orthorhombic MgGa2SiN4 (space group #31), beryllium substituting for gallium (Be(Ga)) / r²SCAN, against HSE06's band edges / defect's acceptor level, above the valence-band top: 0.87 eV / defect's deepest level, from the nearer band edge: 0.87 eV
CsZnScSe3 (space group Cmcm), As on Se's site / r²SCAN, against HSE06's band edges / defect's acceptor level, above the valence-band top: 0.70 eV / peak energy of the acceptor's emission: 1.39 eV / defect's classical barrier to capture: 0.88 eV